Simulation summary

B2NP in I-42d by vdW-DF-cx -> hole mass (harmonic mean over directions) 0.972 m_e
rhombohedral SrCdNBr in R$\bar{3}$m, no. 166 by DFT (PBEsol) (remark: doubtful) -> hole mass (harmonic mean over directions) 0.615 m_e
NaRbSe in P4/nmm by PBEsol+SOC -> hole mass (harmonic mean over directions) 1.453 m_e
rhombohedral CaMgTe$_{2}$ in R$\bar{3}$m, no. 166 by PBEsol+D3(BJ) -> hole mass (harmonic mean over directions) 0.320 m_e
monoclinic Sr$_{6}$SSe$_{3}$Te$_{2}$ in C2/m, no. 12 by DFT (PBEsol) -> hole mass (harmonic mean over directions) 0.394 m_e, shear modulus (Hill average) 26.78 GPa, Young's modulus (Hill average) 66.32 GPa, Poisson's ratio (Hill average) 0.238, longitudinal speed of sound in a polycrystal 4.097 km/s
tetragonal CdAl$_{2}$Te$_{4}$ in P$\bar{4}$2m, no. 111 by DFT (PBEsol) -> hole mass (harmonic mean over directions) 0.579 m_e, shear modulus (Hill average) 16.50 GPa, Young's modulus (Hill average) 42.49 GPa, elastic constant C11 50.45 GPa, elastic constant C12 34.83 GPa
monoclinic Ca$_{4}$Cl$_{5}$F$_{3}$ in Pm, no. 6 by r2SCAN+D3(BJ)-ATM (remark: doubtful) -> hole mass (harmonic mean over directions) 4.231 m_e
tetragonal ordered In$_{0.2}$Al$_{0.8}$N in I$\bar{4}$m2, no. 119 by EV93 (remark: doubtful) -> hole mass (harmonic mean over directions) 0.816 m_e
cubic ordered Ni$_{2}$Sn$_{0.5}$Si$_{0.5}$O$_{4}$ in F$\bar{4}$3m, no. 216 by DFT (PBEsol) (remark: doubtful) -> hole mass (harmonic mean over directions) 1.888 m_e
monoclinic VBiO$_{5}$ in C2/c, no. 15 by r2SCAN meta-GGA (remark: doubtful) -> hole mass (harmonic mean over directions) 3.337 m_e
trigonal Be$_{3}$Zn$_{3}$Se$_{5}$Te in P3m1, no. 156 by r2SCAN+rVV10 -> hole mass (harmonic mean over directions) 0.328 m_e
monoclinic CdZn$_{2}$SSe$_{2}$ in Cm, no. 8 by MGGAC -> hole mass (harmonic mean over directions) 0.425 m_e
trigonal BaVPO$_{6}$ in P312, no. 149 by MS1 -> hole mass (harmonic mean over directions) 1.419 m_e
Cs2AgI in R3m by r2SCAN meta-GGA -> hole mass (harmonic mean over directions) 2.557 m_e
monoclinic Cs$_{2}$AcLaTeS$_{3}$ in Pm, no. 6 by BLYP -> hole mass (harmonic mean over directions) 0.764 m_e
rhombohedral ordered MgIn$_{0.5}$Ga$_{1.5}$O$_{4}$ in R$\bar{3}$m, no. 166 by r2SCAN meta-GGA (remark: doubtful: two programs disagree under PBEsol) -> hole mass (harmonic mean over directions) 1.558 m_e
CaMg2Te3 in Immm by r2SCAN meta-GGA -> hole mass (harmonic mean over directions) 0.366 m_e
RbNa2Sc3S6 in Cm by r2SCAN meta-GGA (remark: doubtful) -> hole mass (harmonic mean over directions) 0.591 m_e
BaTiP2O8 in P-3m1 by HSE06 hybrid DFT (remark: doubtful) -> hole mass (harmonic mean over directions) 1.983 m_e
tetragonal LiAgAl$_{2}$Te$_{4}$ in I$\bar{4}$, no. 82 by r2SCAN meta-GGA -> hole mass (harmonic mean over directions) 0.449 m_e
monoclinic BaHCl$_{2}$ in P2/m, no. 10 by r2SCAN meta-GGA (remark: doubtful) -> hole mass (harmonic mean over directions) 1.398 m_e
orthorhombic Sb$_{2}$ZrO$_{5}$ in Cmc2$_{1}$, no. 36 by r2SCAN+D3(BJ) (remark: doubtful) -> hole mass (harmonic mean over directions) 1.425 m_e
HfTa2O7 in Pa-3 by DFT (PBEsol) -> hole mass (harmonic mean over directions) 5.547 m_e, shear modulus (Hill average) 29.05 GPa, Young's modulus (Hill average) 74.25 GPa, elastic constant C11 104.6 GPa, elastic constant C12 31.32 GPa
monoclinic LuInSi$_{2}$O$_{7}$ in C2, no. 5 by DFT (PBEsol) -> hole mass (harmonic mean over directions) 2.700 m_e, shear modulus (Hill average) 62.98 GPa, Young's modulus (Hill average) 166.3 GPa, Poisson's ratio (Hill average) 0.320, longitudinal speed of sound in a polycrystal 6.499 km/s